Simulation summary

HfZrN2 (P4/mmm) by DFT (PBEsol) → DOS near E_F (about ±0.4 eV) 0.309 states/eV per atom, polycrystalline shear modulus in the Voigt-Reuss-Hill approximation 168.3 GPa, aggregate Young's modulus Y (VRH) 420.8 GPa, ΔE_mix vs. Fm-3m ZrN and Fm-3m HfN 2.866 meV/atom, VRH Poisson's ratio 0.250, speed of sound (longitudinal, polycrystalline) 6.875 km/s